Within r2SCAN+rVV10, RuCp2 adsorbed on amorphous HfO2 with 6.7 OH per nm² (coverage 0.84 per nm², intact) (remark: one small patch, and a learned potential made the glass) is found to have a surface preparation energy (distortion to the adsorption geometry) of 0.05 eV, an adsorbate distortion energy of 0.03 eV, an adsorbate-surface interaction energy E$_{int}$ at the adsorbed geometry of -1.12 eV and a nonlocal dispersion component of E$_{ads}$ of -0.59 eV.
Within r2SCAN+rVV10, WF6 adsorbed on amorphous SiO2 with 4.1 F per nm² (coverage 0.69 per nm², intact) (remark: one small patch, and a learned potential made the glass; the surface is metastable, as it has a lower form) is found to have a surface preparation energy (distortion to the adsorption geometry) of 0.00 eV, an adsorbate distortion energy of 0.00 eV, an adsorbate-surface interaction energy E$_{int}$ at the adsorbed geometry of -0.51 eV and a nonlocal dispersion component of E$_{ads}$ of -0.33 eV.